formula, space group, system, functional, remark, result
the reaction Rh(acac)(cod)* → Rh(cod)* + acac* on Rh(111) precovered with 1.3 acac per nm², -, "1.57 nm² cell, acac: acetylacetonate, cod: 1,5-cyclooctadiene", harmonic transition-state theory on rev-vdW-DF2, "this method missed its lab check on clean surfaces' barriers; may be too fast, as any rise to the separated fragments isn't counted", "decadic logarithm of the forward rate coefficient in s⁻¹ at 200 °C 9.6; decadic logarithm of the forward rate coefficient in s⁻¹ at 300 °C 10.3; decadic logarithm of the forward rate coefficient in s⁻¹ at 400 °C 10.8; log10 of the reactive sticking probability at 300 °C, assuming no blocking by the layer 0.0"
bilayer PtSe2 stacked AbC AcB with one layer rotated in plane by 180°, -, "strain: -2% biaxial, stacking order: bottom → top, anions: uppercase", optB86b-vdW, not checked against measurements, valence-band maximum (VBM) vs. vacuum above the slab -5.226 eV; conduction-band minimum (CBM) measured from the upper-surface vacuum level -4.600 eV
Cu at the Σ3 (112)[1-10] symmetric tilt grain boundary in bcc Mo, -, one solute atom per 0.73 nm², DFT-r2SCAN, only its sign was checked against measurements, "ΔW_sep per solute atom (Rice-Wang), solute at the most stable site of either fracture surface, negative for embrittlement -0.82 eV; change in work of separation per area, solute in the most favourable surface site on either side of the fracture -0.18 J m-2"
YNi2Ge2, I4/mmm, r2SCAN structure, r2SCAN + Boltzmann transport with a constant mean free path, not checked against measurements, "Δρ⊥/ρ0 (orbital, averaged over three axes, Bλ = 100 T·nm) 0.92 %; Δρ⊥/ρ0 (orbital, averaged over three axes, Bλ = 1000 T·nm) 20 %; orbital contribution to the longitudinal magnetoresistance at Bλ = 100 T nm, averaged over x, y and z 0.44 %; orbital contribution to the longitudinal magnetoresistance at Bλ = 1000 T nm, averaged over x, y and z 9.1 %"